Relaxed structures from a DFT study of these cases:
- an O vacancy with added H near the interface of Al2O3 on cation-terminated In0.5Ga0.5As(001)
- an O vacancy near the interface of Al2O3 on cation-terminated In0.5Ga0.5As(001)

They can include metastable forms and reference structures, such as a clean host or a free molecule. Learned potentials proposed many of the starting structures, and made any amorphous part.

A periodic cell (Al58As48Ga28H3In28O97, charge -1), relaxed in r2SCAN:
262
Lattice="11.849 0 0 0 11.7451 0 0.4268 0.5867 31.418" pbc="T T T"
In 6.557 5.594 0.035
In 0.455 0.109 0.054
Ga 9.12 3.115 0.105
O 7.903 10.6 0.095
Ga 2.671 3.297 0.238
In 11.469 6.582 0.293
In 6.163 0.062 0.43
Ga 8.992 9.27 0.821
Ga 2.923 9.187 0.869
As 4.395 4.728 1.521
As 7.663 1.805 1.665
As 10.272 4.699 1.671
As 7.554 7.466 1.74
As 1.685 1.661 1.822
As 1.572 7.476 1.844
As 10.554 10.77 1.887
As 4.453 10.641 2.004
In 0.065 3.21 3.141
In 5.936 3.263 3.096
Ga 9.034 0.357 3.238
Ga 3.126 6.082 3.203
Ga 8.899 6.076 3.253
In 6.019 8.961 3.289
In 0.088 9.114 3.333
Ga 3.022 0.349 3.397
As 1.706 4.635 4.645
As 7.649 10.536 4.64
As 4.47 1.796 4.733
As 10.322 1.831 4.728
As 7.534 4.633 4.704
As 4.355 7.593 4.742
As 10.309 7.567 4.692
As 1.699 10.55 4.8
In 0.107 6.118 6.141
In 6.045 0.241 6.156
In 11.902 0.306 6.191
Ga 3.05 3.217 6.182
Ga 8.935 3.226 6.201
In 5.989 6.136 6.199
Ga 3.037 9.08 6.244
Ga 8.967 9.069 6.158
As 10.333 4.679 7.638
As 7.593 7.627 7.646
As 10.313 10.542 7.634
As 7.601 1.731 7.657
As 1.678 1.759 7.652
As 4.391 4.673 7.665
As 1.658 7.598 7.657
As 4.427 10.554 7.656
Ga 3.04 0.276 9.115
Ga 8.96 0.259 9.128
In 6.006 3.211 9.135
In 11.912 3.205 9.145
Ga 3.027 6.137 9.125
Ga 8.976 6.152 9.108
In 11.89 9.065 9.123
In 5.992 9.079 9.154
As 4.404 1.742 10.582
As 10.324 1.713 10.606
As 1.639 4.716 10.596
As 7.616 4.698 10.584
As 4.402 7.57 10.595
As 10.317 7.59 10.612
As 1.647 10.546 10.557
As 7.593 10.552 10.603
Ga 3.032 3.242 12.009
Ga 2.982 9.038 12.001
In 6.032 0.32 12.084
Ga 8.975 3.223 12.069
In 6.047 6.162 12.113
Ga 8.916 9.039 12.071
In 11.901 11.965 12.099
In 11.911 6.15 12.15
As 1.658 1.79 13.447
As 4.378 10.499 13.379
As 4.423 4.654 13.497
As 10.275 10.467 13.535
As 7.619 1.803 13.557
As 10.304 4.668 13.601
As 7.61 7.623 13.634
As 1.643 7.666 13.6
Ga 3.029 11.984 14.765
Ga 3.111 6.169 14.947
In 11.928 3.176 15.039
In 5.927 9.159 14.993
Ga 8.967 12.001 14.98
In 6.013 3.266 15.079
In 11.731 8.976 15.145
Ga 8.907 6.058 15.167
As 1.534 10.715 16.244
As 4.496 1.468 16.284
As 1.836 4.627 16.377
As 7.45 10.727 16.443
As 10.369 1.622 16.48
As 4.457 7.598 16.494
As 7.42 4.783 16.666
As 10.254 7.478 16.763
Ga 2.768 9.038 17.477
Ga 3.096 2.866 17.618
Ga 8.85 3.079 17.761
Ga 8.36 8.937 17.853
In 0.407 6.071 17.99
In 0.391 0.512 18.067
O 1.456 7.872 18.189
In 6.033 0.473 18.288
In 6.452 7.121 18.251
O 1.585 2.194 18.571
O 7.899 1.701 18.728
H 9.746 3.808 18.827
O 4.397 3.257 18.914
O 2.629 9.976 19.128
O 8.519 10.199 19.37
O 4.125 0.74 19.538
O 3.58 5.931 19.508
O 0.727 4.774 19.709
Al 4.807 4.758 19.709
Al 1.162 8.698 19.702
O 6.36 5.588 19.842
H 5.508 7.828 19.78
O 11.349 9.384 19.842
O 5.627 10.44 19.753
Al 1.158 3.089 20.021
O 11.542 11.841 19.998
Al 10.112 10.707 20.144
Al 3.876 10.817 20.094
Al 8.225 1.781 20.469
Al 4.308 2.221 20.546
O 11.96 7.213 20.592
Al 7.122 10.04 20.597
O 11.491 2.596 20.78
O 6.488 1.949 20.891
Al 3.274 6.817 20.924
O 2.385 8.297 20.968
O 9.44 0.606 21.132
O 2.613 3 21.058
Al 0.564 5.674 21.202
Al 6.239 6.828 21.229
O 4.911 3.881 21.309
O 8.649 3.3 21.368
O 7.248 8.388 21.372
Al 10.989 8.487 21.428
O 9.602 9.758 21.613
Al 11.428 0.951 21.656
Al 6.746 3.741 21.846
O 3.171 10.654 21.801
Al 10.364 3.426 21.896
O 2.229 5.694 21.94
O 7.223 11.301 21.905
O 4.631 6.923 22.031
O 4.382 1.183 22.12
O 11.059 5.033 22.185
O 6.955 5.51 22.335
O 1.284 0.983 22.364
Al 3.101 4.112 22.412
Al 6.108 0.952 22.454
O 9.925 7.471 22.497
O 0.397 9.168 22.521
Al 2.219 9.253 22.463
Al 8.515 8.582 22.654
Al 9.028 11.366 22.784
Al 2.919 12.152 22.785
O 10.905 11.525 23.058
O 11.013 2.369 23.184
O 6.614 2.652 23.236
Al 10.35 6.083 23.483
O 1.628 3.789 23.581
O 4.213 4.753 23.644
Al 3.866 6.577 23.739
O 2.927 8.121 23.66
Al 1.1 2.098 23.776
O 8.643 9.947 23.847
O 8.821 1.113 23.851
Al 11.883 10.311 23.851
Al 7.339 5.967 23.998
O 7.649 7.673 23.958
O 1.854 10.37 24.118
O 9.029 5.178 24.2
O 2.84 1.355 24.313
O 6.208 12.181 24.297
O 11.814 6.401 24.443
Al 7.343 1.771 24.526
Al 1.225 5.125 24.726
Al 10.322 1.629 24.803
O 5.279 6.771 24.779
Al 2.455 9.004 25.12
O 12.113 1.43 25.175
Al 5.071 4.733 25.221
O 6.852 4.773 25.209
Al 8.206 8.91 25.21
O 11.094 9.572 25.246
O 2.692 5.91 25.253
O 6.38 9.533 25.434
O 9.549 7.569 25.603
O 10.269 3.323 25.733
Al 8.582 4.122 25.667
Al 11.461 7.789 25.734
Al 3.732 1.503 25.843
Al 6.097 11.232 25.792
O 4.659 3.071 25.934
Al 5.43 8.136 25.914
O 7.866 2.492 26.003
O 1.303 8.313 26.237
O 3.775 8.759 26.249
O 9.77 12.214 26.202
O 1.058 4.295 26.292
O 4.6 11.83 26.482
Al 10.319 10.496 26.705
Al 0.761 1.049 26.797
O 8.633 9.676 26.777
O 4.579 5.372 26.93
Al 2.66 5.098 27.005
O 2.419 1.496 27.079
Al 11.433 3.653 27.057
O 11.207 6.545 27.063
Al 9.445 6.618 27.078
O 6.617 7.459 27.105
O 12.118 11.182 27.071
O 8.785 5.003 27.232
O 6.965 12.036 27.162
Al 8.49 1.243 27.301
Al 2.644 8.089 27.615
Al 4.898 3.667 27.707
O 11.566 2.054 27.834
O 1.971 6.435 27.991
Al 5.64 6.32 28.149
Al 7.677 8.787 28.092
O 3.138 3.798 28.187
O 10.88 9.415 28.213
Al 5.452 12.116 28.319
O 4.944 2.091 28.431
O 4.207 7.559 28.438
O 8.847 2.62 28.5
O 6.322 4.593 28.464
Al 12.165 6.175 28.462
O 8.917 7.412 28.499
O 6.133 9.685 28.515
Al 0.395 10.414 28.624
Al 3.106 1.95 28.72
Al 8.063 4.183 28.702
O 11.774 4.467 28.669
O 1.993 9.525 28.699
O 9.26 11.997 28.749
O 3.75 11.891 29.106
Al 10.55 1.403 29.187
Al 10.056 8.442 29.474
Al 5.229 8.549 29.471
O 8.504 9.462 29.56
O 11.486 7.151 29.697
Al 8.092 11.127 29.749
O 11.746 11.766 29.717
O 6.221 7.089 29.768
Al 3.062 10.478 29.762
O 6.557 12.043 29.797
O 1.744 2.111 29.887
Al 0.655 3.508 30.001
O 8.36 4.708 30.421
O 10.903 2.655 30.549
O 4.203 9.382 30.603
H 4.141 3.243 30.683
O 1.5 4.63 31.048
O 10.513 8.793 31.195
O 2.167 10.8 31.24

A periodic cell (Al58As48Ga28H3In28O97, charge -1), relaxed in r2SCAN:
262
Lattice="11.849 0 0 0 11.7451 0 0.4268 0.5867 31.418" pbc="T T T"
In 6.538 5.636 0.026
In 0.484 0.118 0.072
Ga 9.104 3.131 0.092
O 7.887 10.603 0.131
Ga 2.683 3.307 0.249
In 11.44 6.611 0.277
In 6.144 0.071 0.457
Ga 2.928 9.177 0.867
Ga 8.983 9.282 0.851
As 4.406 4.738 1.524
As 7.672 1.81 1.663
As 10.277 4.705 1.658
As 1.707 1.667 1.838
As 1.57 7.466 1.83
As 7.556 7.467 1.755
As 10.569 10.774 1.889
As 4.45 10.628 2.017
In 0.072 3.218 3.132
In 5.952 3.268 3.091
Ga 9.047 0.36 3.235
Ga 3.129 6.08 3.199
Ga 8.911 6.068 3.25
In 6.027 8.961 3.3
In 0.107 9.11 3.326
Ga 3.034 0.342 3.409
As 1.721 4.628 4.643
As 7.67 10.531 4.637
As 4.496 1.789 4.728
As 10.341 1.828 4.723
As 7.555 4.621 4.704
As 4.366 7.581 4.743
As 10.331 7.557 4.682
As 1.717 10.536 4.803
In 0.129 6.113 6.138
Ga 8.993 9.056 6.146
In 6.07 0.234 6.153
In 11.921 0.298 6.183
Ga 3.073 3.206 6.171
Ga 8.956 3.212 6.202
In 6.01 6.125 6.19
Ga 3.059 9.067 6.246
As 1.709 1.741 7.639
As 10.363 4.663 7.631
As 7.627 7.607 7.631
As 10.343 10.522 7.623
As 7.63 1.709 7.661
As 4.421 4.654 7.654
As 1.688 7.582 7.661
As 4.458 10.538 7.652
Ga 8.997 0.228 9.121
Ga 3.07 0.26 9.105
In 6.03 3.19 9.128
In 11.948 3.187 9.13
Ga 3.066 6.116 9.116
Ga 9.006 6.131 9.098
In 6.036 9.06 9.135
In 11.922 9.054 9.12
As 4.433 1.718 10.58
As 10.37 1.683 10.588
As 1.687 4.683 10.581
As 7.649 4.67 10.572
As 4.457 7.545 10.577
As 10.361 7.558 10.6
As 1.682 10.536 10.552
As 7.646 10.508 10.598
Ga 3.064 3.214 12.016
Ga 9.012 3.182 12.037
Ga 3.039 9.019 11.965
In 6.078 0.283 12.052
In 6.088 6.131 12.11
In 11.964 6.119 12.126
Ga 8.973 8.992 12.074
In 11.95 11.963 12.105
As 4.425 10.477 13.353
As 1.686 1.793 13.485
As 7.663 1.76 13.525
As 4.457 4.629 13.5
As 1.73 7.621 13.546
As 10.334 10.438 13.522
As 10.374 4.602 13.556
As 7.683 7.551 13.638
Ga 3.101 11.981 14.745
In 5.973 9.101 14.938
In 6.041 3.202 15.039
Ga 3.14 6.129 14.963
Ga 8.988 11.943 14.954
In 11.953 3.182 15.11
Ga 9.033 5.962 15.144
In 11.868 8.956 15.066
As 1.649 10.678 16.21
As 4.518 1.476 16.307
As 7.462 10.677 16.399
As 10.377 1.552 16.489
As 1.81 4.689 16.457
As 4.567 7.513 16.472
As 7.582 4.565 16.635
As 10.461 7.399 16.65
Ga 2.943 9.028 17.425
Ga 8.597 8.804 17.53
Ga 3.092 2.904 17.618
In 6.799 6.86 17.923
In 0.446 0.479 17.985
Ga 8.873 2.843 17.953
In 0.515 6.173 18.238
O 1.547 7.993 18.158
In 6.046 0.478 18.298
O 1.607 2.148 18.562
O 7.867 1.495 18.902
O 4.367 3.388 18.9
H 9.709 3.654 18.986
H 5.99 8.346 19.122
O 2.794 10.048 19.093
O 8.587 9.912 19.185
O 4.147 0.837 19.53
O 3.447 6.073 19.484
Al 1.335 8.977 19.582
O 0.741 4.65 19.746
Al 4.691 4.911 19.689
O 6.203 5.852 19.778
O 11.46 9.315 19.795
Al 6.982 9.401 19.914
O 5.71 10.616 19.86
O 11.643 11.722 19.898
Al 1.165 2.981 20.048
Al 10.131 10.584 20.076
Al 3.942 10.941 20.143
Al 4.366 2.322 20.533
O 11.84 7.002 20.489
Al 8.038 1.487 20.717
O 11.489 2.493 20.811
O 6.286 2.204 20.861
O 2.289 8.351 20.948
Al 3.154 6.857 20.96
O 9.586 0.474 21.056
O 2.617 2.986 21.069
Al 0.508 5.546 21.228
O 4.806 4.08 21.313
Al 6.237 6.742 21.342
O 7.226 8.259 21.278
Al 11.028 8.36 21.343
Al 11.451 0.806 21.542
O 8.594 3.108 21.469
O 9.64 9.591 21.473
O 3.155 10.683 21.798
Al 10.323 3.3 21.922
Al 6.721 3.722 21.858
O 7.385 11.953 21.923
O 2.176 5.704 21.965
O 4.592 6.973 21.98
O 4.321 1.236 22.135
O 10.997 4.928 22.195
O 1.252 0.966 22.359
Al 3.107 4.13 22.4
O 6.97 5.466 22.352
O 9.921 7.406 22.477
Al 8.536 8.581 22.531
O 0.358 9.092 22.513
Al 2.172 9.282 22.464
Al 6.005 1.119 22.562
Al 2.883 0.43 22.799
Al 9.014 11.5 22.786
O 10.894 11.491 23.012
O 11.021 2.41 23.285
O 6.547 2.726 23.314
Al 10.329 6.026 23.464
O 1.633 3.785 23.582
O 2.904 8.134 23.633
O 4.195 4.785 23.665
O 8.575 9.993 23.699
Al 1.02 2.109 23.756
Al 3.836 6.594 23.765
Al 11.824 10.262 23.81
O 8.869 1.182 23.934
O 7.64 7.701 23.871
Al 7.341 5.992 24.026
O 1.796 10.354 24.085
O 9.003 5.183 24.238
O 2.814 1.33 24.34
O 6.184 0.495 24.352
O 11.784 6.375 24.434
Al 7.357 1.806 24.555
Al 1.215 5.122 24.721
O 5.276 6.824 24.75
Al 10.331 1.705 24.893
Al 2.415 9.004 25.099
Al 8.192 8.96 25.117
O 12.113 1.463 25.217
Al 5.058 4.722 25.229
O 6.829 4.816 25.241
O 2.663 5.949 25.248
O 11.041 9.578 25.231
O 6.367 9.57 25.399
O 9.502 7.592 25.579
Al 8.559 4.154 25.714
Al 11.42 7.784 25.704
O 10.253 3.369 25.811
Al 6.095 11.262 25.828
Al 3.716 1.502 25.858
O 4.639 3.076 25.949
Al 5.41 8.179 25.894
O 7.845 2.53 26.037
O 1.261 8.324 26.218
O 3.742 8.78 26.224
O 9.77 0.514 26.27
O 1.06 4.314 26.305
O 4.594 11.841 26.522
O 8.609 9.721 26.71
Al 10.305 10.522 26.692
Al 0.769 1.06 26.82
O 4.554 5.389 26.915
Al 2.645 5.12 27.011
O 2.42 1.509 27.109
Al 11.449 3.674 27.095
O 11.164 6.565 27.052
Al 9.4 6.661 27.066
O 6.584 7.497 27.091
O 12.121 11.189 27.061
O 6.967 12.063 27.199
O 8.729 5.06 27.258
Al 8.476 1.295 27.354
Al 2.623 8.109 27.598
Al 4.877 3.685 27.722
O 11.582 2.072 27.869
O 1.945 6.463 27.983
Al 7.647 8.852 28.042
Al 5.614 6.352 28.134
O 3.124 3.825 28.206
O 10.844 9.458 28.207
Al 5.44 12.123 28.343
Al 12.135 6.213 28.448
O 4.183 7.581 28.421
O 4.937 2.11 28.454
O 8.782 2.678 28.523
O 6.278 4.634 28.483
O 8.881 7.473 28.477
O 6.079 9.728 28.461
Al 0.388 10.418 28.612
Al 3.104 1.967 28.744
Al 8.018 4.233 28.721
O 11.777 4.501 28.693
O 1.983 9.536 28.693
O 9.26 12.065 28.819
O 3.735 11.913 29.137
Al 10.606 1.392 29.226
Al 5.213 8.58 29.442
Al 10.012 8.486 29.461
O 8.461 9.518 29.523
O 11.459 7.194 29.68
O 11.778 11.764 29.725
O 6.202 7.127 29.757
Al 3.047 10.488 29.766
Al 8.092 11.176 29.786
O 6.538 12.05 29.829
O 1.743 2.132 29.913
Al 0.662 3.537 30.021
O 8.339 4.754 30.438
O 10.91 2.672 30.561
O 4.198 9.396 30.594
H 4.146 3.248 30.692
O 1.51 4.646 31.076
O 10.469 8.814 31.185
O 2.16 10.789 31.254

A periodic cell (Al58As48Ga28H3In28O97, charge +1), relaxed in r2SCAN:
262
Lattice="11.849 0 0 0 11.7451 0 0.4268 0.5867 31.418" pbc="T T T"
In 6.546 5.62 0.038
In 0.489 0.082 0.115
Ga 9.087 3.102 0.085
O 7.924 10.619 0.121
Ga 2.684 3.294 0.244
In 11.444 6.601 0.307
In 6.156 0.058 0.444
Ga 2.936 9.167 0.894
Ga 8.997 9.279 0.855
As 4.396 4.736 1.511
As 10.262 4.689 1.649
As 7.659 1.806 1.665
As 7.555 7.474 1.749
As 1.707 1.673 1.84
As 1.567 7.467 1.85
As 10.566 10.773 1.91
As 4.457 10.637 2.015
In 0.067 3.224 3.131
In 5.942 3.275 3.087
Ga 9.042 0.374 3.242
Ga 3.128 6.081 3.202
Ga 8.906 6.074 3.244
In 6.03 8.97 3.301
In 0.107 9.114 3.346
Ga 3.039 0.355 3.408
As 1.711 4.639 4.643
As 7.663 10.549 4.641
As 4.487 1.809 4.73
As 10.334 1.849 4.725
As 7.543 4.64 4.696
As 4.359 7.598 4.738
As 10.316 7.57 4.685
As 1.714 10.559 4.803
In 6.065 0.262 6.149
In 0.122 6.134 6.13
Ga 8.986 9.081 6.146
In 11.919 0.324 6.178
Ga 3.065 3.229 6.171
Ga 8.949 3.246 6.191
In 6.006 6.151 6.182
Ga 3.054 9.092 6.238
As 1.697 1.773 7.643
As 4.41 4.69 7.649
As 10.347 4.703 7.631
As 7.61 7.642 7.633
As 4.443 10.575 7.646
As 10.333 10.559 7.619
As 7.622 1.752 7.651
As 1.674 7.613 7.651
Ga 3.063 0.299 9.099
Ga 8.987 0.28 9.1
In 6.029 3.239 9.112
In 11.934 3.229 9.116
Ga 3.054 6.157 9.098
Ga 8.996 6.181 9.092
In 6.017 9.103 9.124
In 11.914 9.092 9.103
As 1.669 10.571 10.549
As 10.351 1.736 10.582
As 4.436 1.766 10.568
As 1.672 4.733 10.567
As 7.632 4.729 10.575
As 4.428 7.597 10.571
As 10.334 7.628 10.602
As 7.618 10.578 10.577
Ga 8.999 3.243 12.02
Ga 3.066 3.27 11.975
Ga 3.019 9.066 11.966
Ga 8.939 9.089 12.045
In 6.071 0.345 12.051
In 11.93 0.258 12.075
In 6.071 6.207 12.089
In 11.956 6.187 12.089
As 1.716 1.809 13.427
As 4.416 10.529 13.36
As 7.653 1.83 13.538
As 4.434 4.707 13.477
As 10.363 4.679 13.526
As 10.28 10.53 13.526
As 1.683 7.695 13.562
As 7.62 7.694 13.624
Ga 3.079 12.005 14.749
Ga 3.132 6.219 14.932
Ga 8.992 0.315 14.99
In 11.98 3.201 14.974
In 5.99 3.257 14.999
Ga 8.993 6.11 15.013
In 5.922 9.22 15.016
In 11.797 9.045 15.051
As 1.577 10.748 16.234
As 4.524 1.503 16.302
As 1.843 4.664 16.347
As 10.465 1.659 16.46
As 7.558 4.733 16.489
As 4.462 7.623 16.525
As 7.43 10.848 16.508
As 10.352 7.486 16.631
Ga 8.381 8.843 17.451
Ga 2.746 9.058 17.491
Ga 3.094 2.927 17.583
Ga 9.054 3.199 17.717
In 6.687 6.865 17.846
In 0.434 6.065 17.997
In 0.466 0.549 18.075
O 1.451 7.877 18.209
In 6.02 0.698 18.422
O 8.044 1.908 18.647
O 1.631 2.24 18.611
H 9.921 4.066 18.706
O 4.394 3.312 18.873
O 2.507 10.019 19.146
O 8.476 9.951 19.424
O 4.053 0.757 19.56
O 3.523 5.881 19.592
O 0.728 4.801 19.75
Al 4.867 4.82 19.664
Al 1.154 8.734 19.705
O 6.21 6.029 19.759
H 8.771 9.119 19.835
O 11.338 9.414 19.871
O 5.435 10.247 19.859
O 11.615 11.887 20.035
Al 1.216 3.137 20.052
Al 3.769 10.834 20.108
Al 10.213 10.773 20.231
Al 8.242 1.739 20.372
Al 4.365 2.259 20.533
O 6.512 1.381 20.606
O 11.91 7.221 20.574
Al 6.913 9.989 20.684
O 11.535 2.627 20.809
O 5.398 3.774 21.029
Al 3.183 6.791 20.973
O 2.361 8.311 20.985
O 9.381 0.524 21.051
O 2.725 3.132 21.102
Al 0.464 5.694 21.227
O 8.634 3.266 21.309
O 7.196 8.333 21.341
Al 6.247 6.797 21.365
Al 10.982 8.465 21.459
O 9.578 9.705 21.585
Al 11.502 0.982 21.687
O 3.113 10.692 21.831
Al 10.364 3.406 21.909
Al 6.932 3.807 21.915
O 2.108 5.736 22.029
O 4.602 6.936 22.011
O 7.21 11.106 22.015
O 4.406 1.229 22.113
O 10.979 5.032 22.217
Al 6.116 0.811 22.369
O 1.324 1.065 22.367
O 7.003 5.531 22.374
O 9.882 7.445 22.496
Al 2.194 9.267 22.495
Al 2.844 4.149 22.559
O 0.376 9.113 22.561
Al 8.489 8.561 22.665
Al 2.948 0.469 22.782
Al 9.039 11.299 22.781
O 10.937 11.464 22.948
O 6.722 2.484 23.028
O 10.969 2.32 23.187
O 4.19 4.714 23.537
Al 10.274 6.087 23.541
O 1.481 3.782 23.658
Al 3.823 6.568 23.747
O 2.927 8.125 23.671
O 8.848 1.017 23.834
Al 1.076 2.057 23.848
O 8.705 9.894 23.859
Al 11.857 10.28 23.872
O 7.601 7.677 23.95
Al 7.247 5.989 24.097
O 1.814 10.347 24.146
O 8.951 5.171 24.239
O 2.814 1.37 24.33
O 6.173 12.143 24.266
Al 7.351 1.686 24.445
O 11.756 6.405 24.472
O 5.287 6.726 24.735
Al 1.139 5.147 24.8
Al 10.268 1.623 24.866
Al 2.43 8.989 25.143
O 12.06 1.368 25.195
Al 4.982 4.683 25.208
O 6.763 4.677 25.167
O 2.686 5.854 25.203
Al 8.191 8.901 25.226
O 11.064 9.566 25.272
O 6.362 9.514 25.408
O 9.509 7.546 25.597
Al 8.533 4.086 25.688
O 10.255 3.324 25.758
Al 11.422 7.793 25.774
Al 6.069 11.213 25.786
Al 3.704 1.47 25.875
O 7.87 2.434 25.896
O 4.59 3.051 25.923
Al 5.415 8.118 25.901
O 1.279 8.283 26.249
O 3.757 8.698 26.25
O 9.737 12.201 26.233
O 1.029 4.288 26.339
O 4.562 11.783 26.46
Al 10.288 10.488 26.736
Al 0.733 1.014 26.825
O 8.604 9.666 26.785
O 4.526 5.355 26.908
Al 2.635 5.059 27.046
O 2.385 1.471 27.092
Al 11.401 3.632 27.109
O 11.162 6.527 27.081
Al 9.397 6.608 27.091
O 6.585 7.427 27.079
O 12.094 11.151 27.099
O 8.691 5.015 27.219
O 6.937 12.017 27.152
Al 8.445 1.245 27.324
Al 2.627 8.055 27.638
Al 4.863 3.645 27.717
O 11.533 2.02 27.852
O 1.933 6.409 27.989
Al 7.634 8.79 28.104
O 3.115 3.767 28.209
Al 5.595 6.316 28.154
O 10.85 9.389 28.213
Al 5.445 12.066 28.336
O 4.92 2.048 28.395
O 8.637 2.642 28.439
O 6.237 4.605 28.484
Al 12.126 6.159 28.486
O 8.876 7.417 28.505
O 4.175 7.521 28.462
O 6.064 9.671 28.462
Al 0.392 10.349 28.636
Al 3.089 1.91 28.742
Al 7.97 4.205 28.714
O 11.741 4.448 28.702
O 1.992 9.485 28.711
O 9.273 12.032 28.786
O 3.734 11.863 29.11
Al 10.657 1.286 29.251
Al 10.015 8.437 29.488
Al 5.207 8.54 29.471
O 8.465 9.479 29.554
O 6.232 7.108 29.747
O 11.454 7.151 29.706
Al 3.051 10.452 29.784
Al 8.114 11.149 29.787
O 11.791 11.686 29.754
O 6.551 12.008 29.806
O 1.711 2.073 29.888
Al 0.64 3.485 30.032
O 8.328 4.722 30.418
O 10.883 2.613 30.54
O 4.201 9.366 30.615
H 4.127 3.209 30.677
O 1.505 4.609 31.049
O 10.491 8.809 31.193
O 2.173 10.772 31.265
